First-principles data

According to PET-OMAD-S (machine-learned potential), the (11-20) surface of InGaBAs3 (space group P3m1) (7.8 Å film) has a surface energy σ of 0.33 J/m².

According to DFT-PBEsol, the (100) tetragonal Ag2SrAs2 surface (space group P4/nmm) (8.8 Å thick film) has a surface energy σ of 0.81 J/m².

According to DFT-PBE, the (100) surface of TaNiAl2 (space group I-4m2) (5.7 Å film) has a surface energy σ of 1.95 J/m².

According to DFT (r2SCAN), the (001) magnesium metasilicate perovskite surface (9.5 Å thick film) (remark: doubtful: it includes the strain energy of another functional's geometry) has a surface energy σ of 1.57 J/m².